First-principles data

| Crystal | Symmetry | Theory | ΔE<sub>mix</sub> vs. P-1 ZrS<sub>2</sub>I<sub>2</sub> and P-1 ZrO<sub>2</sub>I<sub>2</sub> [meV/atom] |
|---|---|---|---|
| I4 O1 S3 Zr2 | P1, triclinic | rev-vdW-DF2 | -30.40 |